Calculated properties

DFT-r2SCAN predicts that planar-constrained hexagonal h-ZnS with 4.17% of the cations replaced by Ca (zero stress, one Zn46Ca2S48 special quasirandom structure (SQS)) (remark: not checked against measurements) has a lattice constant a of 3.957 Å and a lattice constant c of 5.995 Å. DD-r2SCAN predicts that a Sb–Sb defect pair (Sb_Si–Sb_Si) in Si (overall spin moment 0 μB when the defect charge is +2, 1 μB when it is +1) (remark: the pair isn't bound at some charges; depends on the cell's size; such barriers missed their lab check, and real ones can be far lower) has a Marcus capture barrier (electron capture at charge +2) of 1.54 eV. r2SCAN ΔSCF on HSE06 geometries predicts that an O atom (bonded to 1 H at 1.00 Å, 1 Si at 1.70 Å and 1 Hf at 2.26 Å; bonded to the added H; at the SiO2/HfO2 interface nearest the channel's lower face) at interstitial H (charge +1; 0.2 Å into the amorphous SiO2 from the SiO2/HfO2 interface nearest the channel's lower face) in a stack of HfO2 on Si(110) with an interfacial SiO2 layer (remark: atoms' shifts narrowly missed their lab check; one small model of the interface) has a core-level O 1s binding-energy shift (relative to the mean line inside the amorphous SiO2 on the channel's upper face without the defect) of 1.29 eV. HSE06 on r2SCAN geometries predicts that a Ga atom (neighbours O at 1.84, 1.90, 1.93 and 1.98 Å; H at 1.89 Å; nearest metal Zn at 2.89 Å; 1.89 Å from the defect) at an O vacancy holding one H (charge 0; as H on metal; the missing O was bonded to 2 In and 1 Ga; nearest metals Ga at 1.6 Å, In at 1.7 Å, Ga at 3.3 Å, In at 3.4 Å and Zn at 3.5 Å) in a-InGaZnO (In:Ga:Zn = 2:1:2) (remark: not checked against measurements; a learned potential made the glass; it may ionize in a larger cell; this method's Ga and In couplings were 30 to 70% too small in two measured radicals; the isotropic part lacks core polarization; this form is never the stable one in HSE06) has an isotropic ⁶⁹Ga hyperfine coupling of 41.4 MHz, a principal ⁶⁹Ga hyperfine value (smallest in size) of 35.3 MHz, a principal ⁶⁹Ga hyperfine value (middle in size) of 36.4 MHz and a principal ⁶⁹Ga hyperfine value (largest in size) of 52.4 MHz. DFT-HSE06 predicts that F on O's site next to N on O's site in HfO2 [Pca21] (charge -1, spin 1/2, on the O site with 3 Hf at a mean 2.10 Å and the O site with 4 Hf at a mean 2.18 Å, about C1 symmetry, nucleus: O with 4 Hf at 2.11 to 2.21 Å, 2.14 Å from the atom with the most spin) (remark: this charge is never the stable one; the electron may be partly the host's own) has a principal ¹⁷O hyperfine value (smallest in size) of -1.95 MHz, a principal ¹⁷O hyperfine value (middle in size) of -2.82 MHz, a principal ¹⁷O hyperfine value (largest in size) of -24.4 MHz and a core-polarization part of the isotropic ¹⁷O hyperfine coupling of 4.60 MHz. DFT-r2SCAN gives Mo on Sn's site in rutile SnO2 [P42/mnm] (net spin 1 μB at charge +1 and 2 μB at charge 0) (remark: one charge would lose its carrier to a band) a mass-weighted displacement ΔQ between the charge states (+1/0) of 1.03 amu^½ Å and a largest displacement of an atom between the charge states (+1/0) of 0.07 Å. PBEsol ΔSCF on r2SCAN+rVV10 geometries predicts that an O atom (in O2; bonded to O, and to 2 Pd of the surface) of reacted O3 (split into O2 (on Pd) and O (on Pd)) on bare Pd(111) (coverage 0.95 per nm²) (remark: not checked against measurements; other products may be lower) has a core-level O 1s binding-energy shift (relative to O bonded to 2 O in gaseous O3, after adding the adsorbate-free surface's work function) of -10.44 eV. DFT (LDA) predicts that 5-layer MoSe2 in the AbA CaC AbA BcB CaC stacking sequence (stacking order: bottom → top, anions: uppercase) (remark: not checked against measurements) has a lattice constant (fixed at the lone layer's) of 3.244 Å, an electrostatic potential step (vacuum above minus below) of -137.1 mV and an out-of-plane 2D polarization (positive upward) of -1.214 pC/m. r2SCAN+rVV10 gives Al at the coincidence interface of Cu(111) with two sheets of 2H-MoS2 (optimal segregation site, A = 1.04 nm² per solute, coincidence lattice of 19:12 surface meshes, azimuthal rotation 6.6°, MoS2 strained by -0.2% and -0.2%) (remark: an idealized interface, with no sites tried inside the MoS2) a shortest Al-Cu distance from the solute of 2.52 Å, a Bader charge of the Al solute of 1.81 e and a Voronoi volume of the Al solute of 11.6 Å³. DD-r2SCAN predicts that a substitutional Ge impurity at the B site (Ge_B) in zinc-blende AsB (ground-state configuration in each charge state) (remark: not checked against measurements) has an isotropic principal value of the elastic dipole (positive if it expands the crystal) (charge +1, Fermi level at the valence band top) of 14.6 eV. PBEsol on r2SCAN geometries gives one Ti interstitial in FSG (SiOF) with 7% F (average of the lowest-energy sites of the cells) (remark: not checked against measurements; the glass is a bond-switching model) a transition level above valence band (+3/+2) of 0.42 eV, a transition level above valence band (+2/+1) of 2.25 eV and a transition level above valence band (+1/0) of 4.07 eV. DFT-HSE06 gives a substitutional Ta impurity at the Ga site (Ta_Ga) in β-Ga2O3 (charge +1, spin 1/2, on the Ga site with 6 O at a mean 2.00 Å, about Cs symmetry, nucleus: Ga with 4 O at 1.82 to 1.89 Å, 3.49 Å from the atom with the most spin, mean of 2 alike) (remark: sensitive to the k-mesh) a quadrupole coupling eQVzz/h of ⁶⁹Ga of 19.3 MHz, a field-gradient asymmetry η of 0.45 and a net spin on the atom (in its Voronoi cell) of 0.001 electrons. DFT-HSE06 gives F on O's site in amorphous In-Ga-Zn oxide (In:Ga:Zn = 3:2:1) (mean over sites) (remark: a learned potential made the glass; not checked against measurements; some of its traps are shallow in r2SCAN, and may ionise in a larger cell) a transition level below conduction band (+1/-1) of -0.87 eV. HISS predicts that an intact Al–O bond close to the Al2O3/Ge(001) interface (0.9 Å into the amorphous Al2O3 from interface 1, the upper (001) face of Ge against Al2O3, total charge 0, reaction: Al-O + HF → Al-F + H-O) (remark: one path at one site in one model; the end is hardly a minimum; not checked against measurements) has an energy of the final state relative to the neutral site alone and HF in the gas of 0.72 eV. RPBE//rev-vdW-DF2 gives the reaction SiI* → I* + Si* on Si/Ti-terminated C54-TiSi2(131) (axes a < b < c) (remark: not checked against measurements) a reaction energy (each species adsorbed separately) of -0.53 eV. DFT-PBEsol gives Gd-substituted wurtzite GaN (33.3% cation-site substitution) (biaxially strained (-2%) (0001) film, single Ga32Gd16N48 SQS, coherent polarization reversal through the layered hexagonal phase) (remark: the same calculation in r2SCAN+rVV10 missed its lab check; real films switch at far lower fields) an intrinsic coercive field from the path's steepest slope (forward) of 36.1 MV/cm and an intrinsic coercive field from the path's steepest slope (backward) of 35.7 MV/cm. HSE06 on r2SCAN geometries predicts that an O atom (bonded to 2 In and 1 Ga at 1.87 to 2.12 Å) in amorphous In-Ga-Zn oxide (In:Ga:Zn = 2:1:3) (defect-free, quenched sample 4) (remark: such values missed their lab check; a learned potential made the glass; the sign means little, as η is near 1) has a quadrupole coupling C_Q of ¹⁷O of 5.44 MHz. B3LYP-D4/C-PCM gives the second intermediate in the aqueous oxidation of the Ge-Si bond of Ge(OSiH3)2(SiH3)-SiH3 (a cluster model of SiGe under its native oxide) by H2O2 (3 further explicit waters, etchant at 1 mol/L, multistep oxidation; at this point: with the bond broken and nothing in its place) a Ge-Si distance (bond to the leaving group) of 5.553 Å. DFT-r2SCAN gives interstitial B in TaN [P-62m] (another low site, B takes a site of N and pushes that atom out, B next to 5 Ta and 1 N, host N displaced off the lattice sites, 0.06 Å from the nearest ideal N site) a shortest B-Ta distance of 2.09 Å and a shortest B-N distance of 2.38 Å. DFT (LDA) predicts that Ba-substituted polar orthorhombic Hf0.5Zr0.5O2 with Ba on 6.25% of cation sites and 3.12% of the O sites vacant to compensate it ((001) thin film, in-plane biaxial strain +2%, one Hf15Zr15Ba2O62 quasirandom supercell, homogeneous ferroelectric switching along the Pbcm path in which O²⁻ penetrates the cation planes) (remark: not checked against measurements) has a switching barrier of 123.8 meV per formula unit, an energy of the reversed state relative to the start, with the dopants left in place of 0.3 meV per formula unit and a spontaneous polarization (half the charge switched along c) of 62.2 μC/cm². G0W0@ωB97X-D3(BJ)//ωB97X-D3(BJ) gives gaseous Ni(OH)(Me-amd) (name: (N,N'-dimethylacetamidinato)(hydroxo)nickel) (remark: not checked against measurements) a binding energy of occupied level 37 (counted from the highest, with levels of like energy grouped) of 28.9 eV and a binding energy of occupied level 38 (counted from the highest, with levels of like energy grouped) of 29.2 eV. a mean-field microkinetic model on optB88-vdW//rev-vdW-DF2 (worse than guessing on published processes) predicts that thermal ALD of Cu on Cu(111) from Cu(hfac)(cod), then O3, then H2 (doses: 10 Pa for 2 s then 100 Pa for 10 s then 100 Pa for 10 s, with 5 s purges, cod: 1,5-cyclooctadiene, hfac: hexafluoroacetylacetonate) (remark: this model missed its lab check; the precursor already loosens a ligand as it lands; the model has no sink for the precursor's carbon, so any that stays limits growth; saturation is unsure, as dense layers rebuild the surface; no growth of Cu, with solid CuO favoured; that may be false, as this functional puts deposition too far uphill) has a net Cu growth per cycle (100 °C) of 0.00 atoms/nm². rev-vdW-DF2 predicts that the reaction chd* → cyclo[CH2CHCHCHCHCH]* + H* on Mo(110) precovered with 2.3 (EtCp) per nm² (1.75 nm² cell, chd: 1,3-cyclohexadiene) (remark: this method missed its lab check on clean surfaces' barriers; the clean surface's cell may differ in width) has an energy of the transition state less that on the clean surface, both relative to the gas of 1.48 eV. DFT-r2SCAN gives an O atom (bonded to 2 In and 2 Zn; 3.41 Å from the defect) at an O vacancy holding one H (charge -1; as H on metal; the missing O was bonded to 1 In and 2 Zn; nearest metals Zn at 1.7 Å, Zn at 1.9 Å, In at 2.1 Å, Zn at 3.3 Å and Zn at 3.5 Å) in indium zinc oxide (amorphous, 1 In per 1 Zn) (remark: not checked against measurements; a learned potential made the glass; it may ionize in a larger cell; metals trap two of the electrons, and in HSE06 such forms are almost never as stable as charge +1; without the cell's charged background, about 0.2 eV higher per unit of positive charge; with the core hole its sign may differ) an initial-state O 1s binding-energy shift (relative to its element's mean in the defect-free film) of 0.07 eV and an initial-state O 1s binding-energy shift (relative to the same atom without the defect) of -0.06 eV. r2SCAN+rVV10//rev-vdW-DF2 gives CH3OH* dissociation to CH3O* and H* on the Rh(111) surface at a Cp precoverage of 1.9 nm⁻² (simulation cell of 1.57 nm² in the surface plane) (remark: the same calculation in rev-vdW-DF2 missed its lab check on clean surfaces' barriers; the slab's lower magnetic state isn't used) an activation barrier from the adsorbed reactant of 0.63 eV and a reverse activation barrier from the separately adsorbed products of 0.93 eV. r2SCAN+rVV10//rev-vdW-DF2 predicts that the reaction AlH* → Al* + H* on Al/Ru-terminated RuAl(110) (remark: this method puts whole depositions too far uphill; the slab's lower magnetic state isn't used) has a reaction energy (each species adsorbed separately) of -0.27 eV. RPBE predicts that diffusion of the pair of substitutional Sn and a vacancy on Si sites along the Σ11 (113)[1-10] symmetric tilt grain boundary in fluorite NiSi2 (remark: not checked against measurements) has a migration barrier (along [1-10]) of 1.86 eV, a migration barrier (along [33-2]) of 2.70 eV, a migration barrier in the easiest direction minus the bulk's of 0.56 eV and a migration barrier in the easiest direction minus the bulk's, plus the segregation energy of -0.96 eV. DFT-HSE06 gives B on Mg's site next to Ga on Mg's site in MgO [Fm-3m] (in its lowest form at each charge) (remark: not checked against measurements) a transition level above the valence band top at a hydrostatic volume change of -1.5% (+2/0) of 5.191 eV, a transition level above the valence band top at a hydrostatic volume change of +1.5% (+2/0) of 5.014 eV, a transition level above the valence band top at -2% biaxial strain in the (001) plane in the most favourable orientation (+2/0) of 5.159 eV, a transition level above the valence band top at +2% biaxial strain in the (001) plane in the most favourable orientation (+2/0) of 4.888 eV, a transition level above the valence band top at -1% strain under uniaxial stress along [110] in the most favourable orientation (+2/0) of 5.061 eV and a transition level above the valence band top at +1% strain under uniaxial stress along [110] in the most favourable orientation (+2/0) of 5.007 eV. DFT-HSE06 predicts that Ga on Si's site next to Zr on Si's site in α-quartz SiO2 [P3221] (charge 0, spin 1/2, about C1 symmetry, nucleus: Si with 4 O at 1.60 to 1.62 Å, 3.46 Å from the atom with the most spin) (remark: HSE06, which gave the structure, may spread the hole too far) has a net spin on the atom (in its Voronoi cell) of 0.000 electrons, a net s spin on the atom (in its PAW sphere) of -0.001 electrons, a net p spin on the atom (in its PAW sphere) of -0.001 electrons and a net d spin on the atom (in its PAW sphere) of 0.002 electrons. HSE06 on r2SCAN geometries gives an O atom (bonded to 3 Ga at 1.80 to 1.93 Å) in indium gallium oxide (amorphous, 1 In per 5 Ga) (quenched sample no. 7, free of defects) (remark: such values missed their lab check; a learned potential made the glass) a quadrupole coupling C_Q of ¹⁷O of 5.80 MHz. DFT-r2SCAN predicts that an isolated Mo atom dissolved in bond-switching-generated amorphous SiO2 of standard density (charge state +1, averaged over the lowest-energy site in each cell) (remark: the glass is a bond-switching model) has a Bader charge of Mo of 0.90 e and a net spin moment of 5 μB. RPBE gives Pd_3 cluster on the clean RuO2(110) surface (best structure from the search, no reaction with the substrate) (remark: the same calculation in r2SCAN+rVV10 missed its lab check; the slab's magnetism may be an artefact) a binding energy per atom against isolated adatoms (positive if bound) of 0.34 eV, an energy to detach one atom as an isolated adatom of 0.59 eV and a binding energy per atom against free atoms (positive if bound) of 1.96 eV.